compound	system	functional	remark	isotropic part of the C$\bar{1}$3 hyperfine tensor on the atom with the most spin, charge state -1 [MHz]
interstitial O near the interface of SiO2 on 4H-SiC(11-20)	1.7 Å into the amorphous SiO2 from interface 1, bonded to 1 O + 1 Si at charge 0, bonded to 2 Si at charge -2	hybrid DFT (HSE06)	one site in one model; its rebonding leaves an atom further out short of a bond; its depth differs with its charge; this method missed its lab check	90.2